Simulation summary

| Crystal | Case | Method | Remark | Result |
|---|---|---|---|---|
| splitting of surface-bound Rh(CF3C(O)CC(CF3)O)(CO)2 into surface-bound Rh(CO)2 and CF3C(O)CC(CF3)O on rhodium(100) | - | harmonic transition-state theory on r2SCAN+rVV10//rev-vdW-DF2 | the same calculation in rev-vdW-DF2 missed its lab check on barriers; only an estimate, as no saddle converged | log10 of the forward rate constant in s⁻¹ (200 °C) 7.7; log10 of the forward rate constant in s⁻¹ (300 °C) 8.6; log10 of the forward rate constant in s⁻¹ (400 °C) 9.2; log10 of the backward rate constant in s⁻¹ (300 °C, per site at unit coverages) 4.1 |
| reaction Ru(cod)(CO)3* → Ru(CO)3* + cod* on Ru(0001) precovered with 10.1 H per nm² | 1.59 nm² cell, cod: 1,5-cyclooctadiene | harmonic transition-state theory on r2SCAN+rVV10//rev-vdW-DF2 | the same calculation in rev-vdW-DF2 missed its lab check on clean surfaces' barriers; a bond is so stretched that an adsorbate may be little more than its pieces; a ligand is bound by another atom than usual; the search may have missed a lower arrangement of the layer; only an estimate, as no saddle converged; may be too fast, as any rise to the separated fragments isn't counted | log10 of the forward rate constant in s⁻¹ (200 °C) -13.5; log10 of the forward rate constant in s⁻¹ (300 °C) -8.6; log10 of the forward rate constant in s⁻¹ (400 °C) -5.2 |
| the reaction Mo(N(CH3)2)4* → Mo(N(CH3)2)3* + N(CH3)2* on Mo(321) precovered with 10.8 H per nm² | 1.67 nm² cell | harmonic transition-state theory on RPBE//rev-vdW-DF2 | may be too fast, as any rise to the separated fragments isn't counted; the reactant is unbound in this method, so this means little | log10 of the forward rate constant in s⁻¹ (200 °C) 9.4; log10 of the forward rate constant in s⁻¹ (300 °C) 9.9; log10 of the forward rate constant in s⁻¹ (400 °C) 10.3 |
| reaction Ir(MeCp)(chd)* → Ir(chd)* + (MeCp)* on Ir(111) precovered with 7.4 O per nm² | 1.61 nm² cell, chd: 1,3-cyclohexadiene | harmonic transition-state theory on RPBE//rev-vdW-DF2 | an adsorbed state may be short-lived; the path may rise further; only an estimate, as no saddle converged; may be too fast, as any rise to the separated fragments isn't counted; the reactant is unbound in this method, so this means little | log10 of the forward rate constant in s⁻¹ (200 °C) 0.2; log10 of the forward rate constant in s⁻¹ (300 °C) 2.4; log10 of the forward rate constant in s⁻¹ (400 °C) 4.0 |
| the reaction HfI3* → HfI2* + I* on Hf/N-terminated HfN(100) | - | harmonic transition-state theory on optB88-vdW//rev-vdW-DF2 | the same calculation in rev-vdW-DF2 missed its lab check on barriers | log10 of the forward rate constant in s⁻¹ (200 °C) 10.8; log10 of the forward rate constant in s⁻¹ (300 °C) 11.1; log10 of the forward rate constant in s⁻¹ (400 °C) 11.3; log10 of the backward rate constant in s⁻¹ (300 °C, per site at unit coverages) 9.7 |
| reaction Al(N(CH3)3)* → Al* + N(CH3)3* on Al/Ru-terminated RuAl(110) | - | harmonic transition-state theory on r2SCAN+rVV10//rev-vdW-DF2 | the same calculation in rev-vdW-DF2 missed its lab check on barriers; the slab's lower magnetic state isn't used | log10 of the forward rate constant in s⁻¹ (200 °C) 4.3; log10 of the forward rate constant in s⁻¹ (300 °C) 5.9; log10 of the forward rate constant in s⁻¹ (400 °C) 6.9; log10 of the backward rate constant in s⁻¹ (300 °C, per site at unit coverages) 8.3 |